Computed values

DFT-PBEsol predicts that polar orthorhombic (Pca21) HfO2 with Sc on 6.25% of the cation sites and compensating vacancies on 1.56% of the O sites ((111) film at +2% biaxial strain, one quasi-random Hf30Sc2O63 cell, uniform polarization reversal with the polar and spacer layers swapping roles) (remark: not checked against measurements) has a reaction energy of polarization switching, E$_{final}$ − E$_{initial}$, without dopant rearrangement of 5.0 meV per formula unit and a ½ΔP on switching, c-axis component of 44.9 μC/cm2.

DFT (LDA) predicts that polar orthorhombic (Pca21) Hf0.25Zr0.75O2 with Ge on 3.12% of the cation sites (stress-free, one quasi-random Zr24Hf7GeO64 cell, uniform polarization reversal with the polar and spacer layers swapping roles) (remark: not checked against measurements) has a reaction energy of polarization switching, E$_{final}$ − E$_{initial}$, without dopant rearrangement of 0.5 meV per formula unit and a ½ΔP on switching, c-axis component of 52.6 μC/cm2.

DFT-PBEsol predicts that polar Pca2₁ HfO$_{2}$ with cation-site fractions of 3.12% Si and 3.12% Sn (stress-free, one quasi-random Hf30SiSnO64 cell, uniform polarization reversal with the polar and spacer layers swapping roles) (remark: not checked against measurements) has a reaction energy of polarization switching, E$_{final}$ − E$_{initial}$, without dopant rearrangement of 1.6 meV per formula unit and a ½ΔP on switching, c-axis component of 48.1 μC/cm2.

r²SCAN+rVV10 predicts that polar Pca2₁ HfO$_{2}$ with cation-site fractions of 6.25% La and 6.25% Ta ((001) film at +2% biaxial strain, one quasi-random Hf28La2Ta2O64 cell, uniform polarization reversal through the tetragonal structure) (remark: not checked against measurements; the tetragonal structure is no minimum here, so the path may pass by others) has a reaction energy of polarization switching, E$_{final}$ − E$_{initial}$, without dopant rearrangement of -6.2 meV per formula unit and a ½ΔP on switching, c-axis component of 43.6 μC/cm2.

r²SCAN+rVV10 gives Pca2₁ HfO$_{2}$ with 12.5% Gd on cation sites and 6.25% F on anion sites (stress-free, one quasi-random Hf28Gd4O60F4 cell, uniform polarization reversal with the polar and spacer layers swapping roles) (remark: not checked against measurements) a reaction energy of polarization switching, E$_{final}$ − E$_{initial}$, without dopant rearrangement of 71.1 meV per formula unit and a ½ΔP on switching, c-axis component of 49.0 μC/cm2.

DFT (LDA) gives polar Pca2₁ Hf$_{0.5}$Zr$_{0.5}$O$_{2}$ with cation-site fractions of 3.12% Y and 3.12% P (stress-free, one quasi-random Hf15Zr15YPO64 cell, uniform polarization reversal with the polar and spacer layers swapping roles) (remark: not checked against measurements) a reaction energy of polarization switching, E$_{final}$ − E$_{initial}$, without dopant rearrangement of 30.5 meV per formula unit and a ½ΔP on switching, c-axis component of 51.1 μC/cm2.

DFT (LDA) gives polar Pca2₁ ZrO$_{2}$ with cation-site fractions of 6.25% La and 6.25% Nb ((001) film at +2% biaxial strain, one quasi-random Zr28La2Nb2O64 cell, uniform polarization reversal with the polar and spacer layers swapping roles) (remark: not checked against measurements) a reaction energy of polarization switching, E$_{final}$ − E$_{initial}$, without dopant rearrangement of -3.2 meV per formula unit and a ½ΔP on switching, c-axis component of 47.5 μC/cm2.

DFT (LDA) predicts that Hf$_{0.5}$Zr$_{0.5}$O$_{2}$:Ba (Pca2₁, 3.12% cation-site substitution, 1.56% of O sites vacant for charge balance) ((111) film at +1% biaxial strain, one quasi-random Zr16Hf15BaO63 cell, uniform polarization reversal with the polar and spacer layers swapping roles) (remark: not checked against measurements) has a reaction energy of polarization switching, E$_{final}$ − E$_{initial}$, without dopant rearrangement of 24.1 meV per formula unit and a ½ΔP on switching, c-axis component of 50.4 μC/cm2.

DFT (LDA) gives HfO$_{2}$:Cr (Pca2₁, 12.5% cation-site substitution, 3.12% of O sites vacant for charge balance) (stress-free, one quasi-random Hf28Cr4O62 cell, uniform polarization reversal with the polar and spacer layers swapping roles) (remark: not checked against measurements) a reaction energy of polarization switching, E$_{final}$ − E$_{initial}$, without dopant rearrangement of 38.7 meV per formula unit and a ½ΔP on switching, c-axis component of 46.9 μC/cm2.

DFT (LDA) gives polar orthorhombic (Pca21) HfO$_{2}$ with Ce on 6.25% of the cation sites ((001) film at +1% biaxial strain, one quasi-random Hf30Ce2O64 cell, uniform polarization reversal through the tetragonal structure) (remark: not checked against measurements; the tetragonal structure is distorted) a reaction energy of polarization switching, E$_{final}$ − E$_{initial}$, without dopant rearrangement of 3.1 meV per formula unit and a ½ΔP on switching, c-axis component of 51.2 μC/cm2.

DFT-PBEsol predicts that polar Pca2₁ Hf$_{0.5}$Zr$_{0.5}$O$_{2}$ with cation-site fractions of 6.25% Al and 3.12% W (stress-free, one quasi-random Zr15Hf14Al2WO64 cell, uniform polarization reversal with the polar and spacer layers swapping roles) (remark: not checked against measurements) has a reaction energy of polarization switching, E$_{final}$ − E$_{initial}$, without dopant rearrangement of 9.5 meV per formula unit and a ½ΔP on switching, c-axis component of 45.6 μC/cm2.